crystal	space group	case	method	remark	result	experiment
SnSi3Ge6	Cm	strained +1.12% in shear between [010] and [100]	r2SCAN meta-GGA	-	lowest Γ-point phonon frequency excluding acoustic modes (imaginary reported as negative) 70.14 1/cm	-
Pb4SnSe2Te3	R3m	-	DFT (PBEsol)	-	VRH shear modulus G 28.96 GPa; Young's modulus E in the Hill approximation 72.48 GPa; elastic modulus C11 85.83 GPa; elastic modulus C12 22.77 GPa; elastic modulus C13 37.56 GPa	-
SnPd5	C2/m	-	PET-MAD-S 1.6 (machine-learned potential)	without LO-TO splitting	highest phonon wavenumber at q = 0 (without LO–TO splitting) 200 1/cm	-
palmierite-type Nb2Ba3O8	-	(10-10) in-plane biaxial strain of -2%	r2SCAN meta-GGA	-	elastic strain energy 6.641 meV per atom; mean in-plane stress (negative in compression) -3.103 GPa	-
rock-salt ScSe	Fm-3m	+0.75% biaxial strain in the (110) plane	HSE06 hybrid DFT	without LO-TO splitting	highest phonon wavenumber at q = 0 (without LO–TO splitting) 247 1/cm	-
GaMgZn2Sr	I4mm	-	HSEsol	-	calculated band gap 0.0 eV	-
cubic antiperovskite AuCa3N	-	uniaxial strain ∥ [001]: -1.2%	MS-PBEl	-	DOS within ~0.2 eV of E_F 0.532 states/eV per atom; elastic strain energy 1.191 meV per atom; uniaxial stress σ (positive in tension) -1.246 GPa	-
Cd2CaSr	Fm-3m	same cell size and shape as SrCaAg2	DFT-LDA	without LO-TO splitting	highest phonon wavenumber at q = 0 (without LO–TO splitting) 183 1/cm	-
CsRbSn2O3	R-3m	at 1.5 GPa	r2SCAN meta-GGA	-	lowest Γ-point phonon frequency excluding acoustic modes (imaginary reported as negative) 58.52 1/cm	-
WSnBaO6	P312	-	HSE06 hybrid DFT	-	bulk modulus 90 GPa	-
Co2FeSb	I4/mmm	(001) in-plane biaxial strain of -0.5%	DFT (PBEsol)	without LO-TO splitting	highest phonon wavenumber at q = 0 (without LO–TO splitting) 242 1/cm	-
TiNiSi	P4/nmm	on the lattice of ZrNiSi	DFT (PBEsol)	-	DOS within ~0.2 eV of E_F 0.625 states/eV per atom; polarization-averaged intraband plasma energy 2.330 eV; basal-plane Drude plasma energy ħω_p 2.541 eV; ħω_p,c 1.838 eV; orientation-averaged ρλ product 18.72 10⁻¹⁶ Ω m²; resistivity–mean free path product in the basal plane 15.33 10⁻¹⁶ Ω m²	-
GaHg2NaTe4	I-42m	same cell size and shape as AgHg2GaTe4	r2SCAN meta-GGA	-	mean nearest-neighbour distance 2.692 Å; avg. NN distance at the Na site (4 neighbors) 2.906 Å	-
PdOsAs	F-43m	-	DFT (PBEsol)	without LO-TO splitting	highest phonon wavenumber at q = 0 (without LO–TO splitting) 246 1/cm	-
Al2O3	Pnma	-	TASK	doubtful: the cells may differ in a second way, such as a distortion that only some of them made, so their differences needn't come from the stated change	calculated band gap 5.9 eV	Al2O3 (phase not stated): band gap 9.0 eV
MgMoCl6	R-3	-	DFT-LDA	-	DOS within ~0.2 eV of E_F 0.565 states/eV per atom; degree of spin polarisation around E_F 99.99 %; highest spin moment of any atom 1.515 μ_B	-